Calculated properties

crystal & case & functional & remark & initial-state O 1s binding-energy shift (relative to its element's mean in the defect-free film) [eV] & initial-state O 1s binding-energy shift (relative to the same atom without the defect) [eV] \\
\hline
non-crystalline InGaZnO$_4$ & O atom (bonded to 2 In, 1 Ga and 1 Zn; 2.72 Å from the defect) at an O vacancy (charge +2; the missing O was bonded to 1 In and 3 Zn; nearest metals Zn at 2.2 Å, In at 2.2 Å, Zn at 2.4 Å, Zn at 2.5 Å and Zn at 3.3 Å) & DFT (r2SCAN) & not checked against measurements; a learned potential made the glass; without the cell's charged background, about 0.2 eV higher per unit of positive charge; with the core hole its sign may differ & 0.77 & 0.70 \\